[DFT (LDA)] Mg2Zn2CdS5 [Cm] (remark: doubtful: it includes the strain energy of another functional's geometry): mixing energy relative to Mg2Zn3S5 and Mg2Cd3S5 in the Imm2 structure = 3.782 meV atom⁻¹